DFT results

Task: estimate the DFT (PBE) result for hexagonal gallium nitride (+5.4% shear deformation between [0001] and [11-20]).
Answer: static dielectric constant 11.0
In experiments on unstrained GaN (wurtzite, P63mc), the static permittivity is 8.9.

Q: What does PBE+D3(BJ) give for InAl3O6 in Cm (+0.5% biaxial strain in the (001) plane)?
A: The directionally averaged hole effective mass (harmonic mean) is 2.761 m₀, the energy difference ΔE with respect to the unstrained lattice is 0.469 meV/atom and the avg. in-plane stress (+ = tension) is 1.393 GPa.

Q: What does RPBE give for B1 silicon carbide (remark: doubtful: it includes the strain energy of another functional's geometry)?
A: The E_form is 0.53 eV atom⁻¹.
In the lab, SiC (phase not stated) shows a formation enthalpy of -65.3 kJ/mol, or -0.338 eV/atom (298 K, marked uncertain).

Task: estimate the DFT (PBE) result for scandium copper gallium oxide (ScCu2GaO4) in P-3m1.
Answer: CBM effective mass 0.47 m₀

Task: estimate the DFT (PBEsol) result for Cd5ZnP2BiAs in Amm2 (biaxially strained by -1.5% in the (001) plane).
Answer: energy difference ΔE with respect to the unstrained lattice 2.337 meV/atom and avg. in-plane stress (+ = tension) -0.978 GPa

Q: What does Tersoff (force field) give for ordered Ge0.9Si0.1 in R3m?
A: The θD from the mean sound velocity is 394.3 K.

Q: What does DFT (PBE) give for praseodymium chromium carbide (Pr4Cr3C6) in R-3m?
A: The mean atomic volume is 15.4 Å³ per atom.

Task: estimate the DFT (PBE) result for zinc-blende ZnSe in F-43m (biaxially strained by +2% in the (111) plane).
Answer: lowest q = 0 optical phonon frequency ν_opt (minus sign if imaginary) 182.4 1/cm

Q: What does DFT (PBE) give for the Mo-Ag compound MoAg in Cmmm (biaxially strained by -1% in the (100) plane)?
A: The crystal density is 10.32 g/cm3, the average nearest-neighbor distance is 2.665 angstrom and the d_min(Ag–first shell) is 2.665 angstrom.

Q: What does Buckingham (force field) give for anatase titanium dioxide (-2.4% [001] uniaxial strain)?
A: The lowest q = 0 optical phonon frequency ν_opt (minus sign if imaginary) is 229.9 1/cm.

Task: estimate the DFT (PBE) result for the La-Ni-Zn compound LaNi2Zn in P6_3/mmc.
Answer: unit-cell edge length a 5.272 angstrom and length of lattice vector c 16.47 angstrom

Q: What does r2SCAN meta-GGA give for MgGeO3 (magnesium metagermanate) in Cm?
A: The CBM effective mass is 0.30 m₀.

Task: estimate the DFT (PBEsol) result for ZrS2 (zirconium disulfide) in Fm-3m.
Answer: mean atomic volume 19.8 Å³ per atom

Task: estimate the DFT (PBEsol) result for ordered AlSb0.25P0.75 in P-43m (+2% [001] uniaxial strain).
Answer: calculated lowest direct band-gap energy E_dir 0.433 eV

Task: estimate the DFT-LDA result for Ag2NaPS4 in I-42m.
Answer: mean atomic volume 20.9 Å³ per atom

Task: estimate the r2SCAN+rVV10 result for cerussite (lead carbonate) in Pnma.
Answer: directionally averaged hole effective mass (harmonic mean) 1.497 m₀

Task: estimate the TPSS result for SnGe2O6 in C2 (biaxially strained by +1% in the (010) plane).
Answer: CBM effective mass 0.42 m₀

Task: estimate the r2SCAN+D3(BJ) result for rock-salt rubidium chloride in Fm-3m.
Answer: ν (Hill average) 0.296, longitudinal sound speed in the polycrystalline material 3.250 km s⁻¹, S-wave velocity of the polycrystalline material 1.750 km s⁻¹ and θD from the mean sound velocity 177.6 K
Measurements on it find a Poisson's ratio of 0.29 (cubic, polycrystal, 293 K), a longitudinal speed of sound of 3.08 km/s (298 K), a transverse speed of sound of 1.65 km/s (298 K) and a Debye temperature of 165 K (calorimetric, low-temperature limit).

Task: estimate the PBE+U result for lithium chromium oxide (LiCr8O13) in R-3.
Answer: E_form -2.18 eV atom⁻¹

Task: estimate the DFT (PBEsol) result for a two-dimensional structure of Pt3Se4Te2.
Answer: electronic DOS in a window of about ±0.2 eV centered on the Fermi energy 0.270 states/eV per atom

Task: estimate the PET-OMat-S (machine-learned potential) result for Ni2InSb in Pmma (-1% uniaxial strain along [001]).
Answer: energy difference ΔE with respect to the unstrained lattice 0.443 meV/atom and uniaxial stress σ (positive in tension) -0.790 GPa

Q: What does DFT (PBEsol) give for ScAlO3 (scandium aluminate) in R3 (71% unlike-species pairs, R3 ordering) (remark: doubtful)?
A: The CBM effective mass is 1.42 m₀.

Task: estimate the DFT-LDA result for ordered As2S1.5Te1.5 in C2/m.
Answer: calculated E_gap 0.00 eV

Task: estimate the PBE+D3(BJ) result for ordered Sb2S1.5Te1.5 in C2/m (remark: without LO-TO splitting).
Answer: ω_max(Γ) 246 1/cm